{"compound": "α-Al2O3", "space_group": "R-3c", "system": "F on O's site next to a vacancy of O, net spin 0 μB at charge +1 and 1 μB at charge 0, in a metastable form at charge +1", "method": "r2SCAN", "remark": "such values missed their lab check", "E(q = +1, R_eq of q = 0) − E(q = +1, R_eq of q = +1) [eV]": 1.68, "Huang–Rhys factor in charge state +1, starting from the geometry of charge state 0": 38, "ħΩ (charge +1, +1/0 configuration coordinate) [meV]": 37, "ħΩ (charge 0, +1/0 configuration coordinate) [meV]": 42, "emission linewidth at 0 K for hole capture by the 0 charge state [eV]": 0.69}